compound & system & functional & remark & nuclear quadrupole coupling constant C_Q of ⁷¹Ga [MHz] & asymmetry η$_{Q}$ of the quadrupole coupling tensor \\
\hline
amorphous InGaZnO4 of low density (5.53 g/cm³) & Ga atom (bonded to 4 O; 3.86 Å from the defect) at an O vacancy holding two H (charge 0; as two H on metals; the missing O was bonded to 1 In, 1 Ga and 1 Zn; nearest metals Zn at 2.6 Å, In at 2.6 Å, Ga at 2.7 Å, Zn at 2.9 Å and Zn at 3.2 Å) & r2SCAN & such values missed their lab check; a learned potential made the glass & 13.9 & 0.80 \\